DFT results

At the r2SCAN meta-GGA level, the (11-21) surface of Ni2NbGa (P63/mmc) shows a surface energy per unit area of 2.43 J m⁻².
According to r2SCAN meta-GGA, the (110) face of CaMn₄Al₈ intermetallic (No. 139) has a surface energy per unit area of 1.49 J m⁻².
According to r2SCAN+U, the (131) face of sodium nickel oxide (Na₂Ni₃O₆) (No. 12) has a surface energy per unit area of 0.70 J m⁻².
According to r2SCAN meta-GGA, the (010) face of Ag₅Au₅Zn₂ intermetallic (No. 12) has a surface energy per unit area of 1.02 J m⁻².
According to r2SCAN+rVV10, the (112̄) face of Na₇Cd₅ intermetallic (No. 12) has a surface energy per unit area of 0.46 J m⁻².
At the r2SCAN meta-GGA level, the (100) face of trimanganese silicide (No. 139) shows a surface energy per unit area of 2.10 J m⁻².
According to r2SCAN+rVV10, the (11-20) surface of Cd2TeS (R3m) has a surface energy per unit area of 0.35 J m⁻².
According to GGA-PBEsol, the (01-18) surface of Ge5Te6 (R-3m) has a surface energy per unit area of 0.33 J m⁻².
According to r2SCAN meta-GGA, the (010) face of CaCuIn₂ intermetallic (No. 63) has a surface energy per unit area of 0.70 J m⁻².
At the r2SCAN meta-GGA level, the (116) face of Zr₂Zn intermetallic (No. 139) shows a surface energy per unit area of 1.79 J m⁻².
According to r2SCAN meta-GGA, the (0001) face of Lu₂O₂(CN₂) (No. 164) has a surface energy per unit area of 1.03 J m⁻².
According to r2SCAN meta-GGA, the (10-10) surface of Cd3Te2S (P3m1) has a surface energy per unit area of 0.37 J m⁻².
At the r2SCAN+rVV10 level, the (110) face of thallium gallium diselenide (No. 140) (remark: may be polar) shows a surface energy per unit area of 0.74 J m⁻².
According to r2SCAN meta-GGA, the (211) face of silver copper aluminum selenide (AgCuAl₂Se₄) (No. 82) has a surface energy per unit area of 0.51 J m⁻².
According to r2SCAN meta-GGA, the (001) face of mercury beryllium sulfide (Hg₃BeS₄) (No. 121) has a surface energy per unit area of 0.29 J m⁻².
At the r2SCAN meta-GGA level, the (111) surface of ScZnAl2 (P4/mmm) shows a surface energy per unit area of 1.57 J m⁻².
According to r2SCAN+rVV10, the (021) face of strontium bismuth oxide (Sr₃Bi₂O) (No. 63) (remark: perhaps lowered by a distortion) has a surface energy per unit area of 0.69 J m⁻².
According to r2SCAN meta-GGA, the (010) face of Ba₃Ag₃Cd₈ intermetallic (No. 71) has a surface energy per unit area of 0.63 J m⁻².
At the r2SCAN+rVV10 level, the (110) face of Ag₂CdSiTeS₃ (No. 8) shows a surface energy per unit area of 0.50 J m⁻².
At the r2SCAN meta-GGA level, the (101̄2) face of strontium calcium oxide (SrCa₂O₃) (No. 164) shows a surface energy per unit area of 0.69 J m⁻².
According to r2SCAN meta-GGA, the (101̄0) face of cadmium zinc sulfide (CdZn₄S₅) (No. 156) has a surface energy per unit area of 0.45 J m⁻².
At the r2SCAN meta-GGA level, the (210) face of Mg₃SbN (No. 221) shows a surface energy per unit area of 1.11 J m⁻².
According to r2SCAN meta-GGA, the (213̄0) face of Zr₆CuBi₂ intermetallic (No. 189) has a surface energy per unit area of 1.51 J m⁻².
According to r2SCAN meta-GGA, the (210) surface of Sc3SnB (Pm-3m) has a surface energy per unit area of 1.78 J m⁻².